Calculated properties

With HISS, we obtain for the (100) surface of Al₂GaN₃ (space group I4̄m2) (thickness t = 4.7 Å) a conduction band minimum below the vacuum level of 3.08 eV. With HISS+SOC, we obtain for the (110) surface of Cu₃Se₂Tl (space group C2/m) (thickness t = 11.1 Å) a conduction band minimum below the vacuum level of 3.13 eV. With HISS, we obtain for a (110)-oriented film of O₂RbSc (approximately 10 Å thick, indexed in the unit cell of the ordered structure) a conduction band minimum below the vacuum level of 1.13 eV. With r2SCAN meta-GGA, we obtain for the (112̄0) surface of BiInTe₂ (space group R3̄m) (thickness t = 4.5 Å) a conduction band minimum below the vacuum level of 3.83 eV. With r2SCAN+D3(BJ), we obtain for a sheet of Sb2SSe2 (space group R-3m) (2 layers) a conduction band minimum below the vacuum level of 4.83 eV. Calculations on the (100) surface of Ag₂CdGeS₄ (space group I4̄2m) (thickness t = 13.9 Å) with N12 yield a conduction band minimum below the vacuum level of 5.11 eV. With r2SCAN meta-GGA, we obtain for the (010) surface of BiInSe₃ (space group Pnma) (thickness t = 4.1 Å) a conduction band minimum below the vacuum level of 4.33 eV. With HSE06 hybrid DFT, we obtain for the (100) surface of GaSe₂Tl (space group I4/mcm) (thickness t = 11.9 Å) a conduction band minimum below the vacuum level of 4.93 eV. Calculations on the (112̄0) surface of InSbTe₂ (space group R3m) (thickness t = 8.6 Å) with WC yield a conduction band minimum below the vacuum level of 3.94 eV. With rVV10, we obtain for a freestanding sheet of In₈S₃Se₃Te₂ (space group Cm) (thickness of 2 layers) (remark: doubtful) a conduction band minimum below the vacuum level of 4.74 eV. Calculations on the (001) surface of monoclinic NaS₂Sb (thickness t = 11.3 Å) with PBEsol+D3 yield a conduction band minimum below the vacuum level of 3.92 eV. Calculations on the Al_B defect in a sheet of BSe (1-in-32 replacement) with HSE06 hybrid DFT yield a conduction band minimum below the vacuum level of 2.70 eV. With r2SCAN+rVV10, we obtain for a freestanding sheet of BaO₅Se₂ (space group C2/c) (thickness of 2 layers) a conduction band minimum below the vacuum level of 2.79 eV. With r2SCAN+D3(BJ)-ATM, we obtain for a freestanding sheet of AsO₆SbU (space group Cm) (thickness of 2 layers) (remark: doubtful) a conduction band minimum below the vacuum level of 4.31 eV. With DFT (PBEsol), we obtain for the (010) surface of AlGaN₂ (space group Pna2₁) (thickness t = 12.6 Å) a conduction band minimum below the vacuum level of 3.41 eV. With DFT-LDA, we obtain for the (010) surface of Al₂O₃ (space group C2/c) (thickness t = 5.7 Å) a conduction band minimum below the vacuum level of 3.77 eV. Measurements on Al2O3 (phase not stated) find an electron affinity of 1.35 eV. Calculations on the (100) surface of YBiV2O8 (space group I-4m2) (10.8 Å film) with SOGGA yield a conduction band minimum below the vacuum level of 4.35 eV. Calculations on the (101̄0) surface of CaLa₂O₆Zr (space group R3̄) (thickness t = 3.4 Å) with HSE06 hybrid DFT yield a conduction band minimum below the vacuum level of 1.41 eV. With DFT-LDA, we obtain for the (001) surface of F₆Li₂Sn (space group P4₂/mnm) (thickness t = 9.2 Å) a conduction band minimum below the vacuum level of 3.81 eV. With HSE06+D3, we obtain for a freestanding sheet of HfSe₄Sn (space group P2₁/m) (thickness of 2 layers) a conduction band minimum below the vacuum level of 5.05 eV. Calculations on the (110) surface of Cl₃IPdRb₂ (space group Amm2) (thickness t = 6.2 Å) with sX-LDA yield a conduction band minimum below the vacuum level of 3.90 eV. Calculations on a (112̄0)-oriented film of KPZn (thickness of about 8 Å, with substitution of the outermost K by Cs) with DFT-LDA yield a conduction band minimum below the vacuum level of 2.11 eV. With HSE06 hybrid DFT, we obtain for the (100) surface of Cl₄CrRb₂ (space group I4/mmm) (thickness t = 9.9 Å) (remark: doubtful) a conduction band minimum below the vacuum level of 2.92 eV. With HSE06 hybrid DFT, we obtain for a (100) film of RbMgAgTe2 (about 9 Å thick, with Se for the outermost Te) a conduction band minimum below the vacuum level of 2.47 eV.